First-principles data

[r²SCAN+rVV10] amorphous Si3N4, surface groups: 4.3 NH2/nm² + 4.3 NH/nm², reaction C11H19O2* + H* → Hthd at a full inhibitor layer of 2,2,6,6-tetramethyl-3,5-heptanedione (enol) (bound by Hthd + NH2* → C11H19O2* + NH3; 1.7 per nm²), slab cell with a surface area of 1.16 nm² (remark: its edge-sharing tetrahedra may be unusually reactive; one patch of a glass that a learned potential made; the slab has a lower form): bond distance of the new N-Si bond in the final state = 1.81 Å
[r²SCAN+rVV10] silicon (100) surface, 2×1 dimer reconstruction, with one hydrogen atom on each dimer atom, reaction Si-H* + aniline → Si-NHPh* + H2, slab cell with a surface area of 1.18 nm²: bond distance of the new N-Si bond in the final state = 1.75 Å